LaY2Pt [No. 63] was studied in r2SCAN, where its mean atoms-in-molecules (AIM) basin volume for La equals 32.0 Å3, its mean atoms-in-molecules (AIM) basin volume for Y equals 24.1 Å3 and its mean atoms-in-molecules (AIM) basin volume for Pt equals 38.0 Å3. Within r2SCAN+U+rVV10, ZnFe2Cl8 [No. 12] is found to have a mean atoms-in-molecules (AIM) basin volume for Zn of 10.3 Å3, a mean atoms-in-molecules (AIM) basin volume for Fe of 11.1 Å3 and a mean atoms-in-molecules (AIM) basin volume for Cl of 30.5 Å3.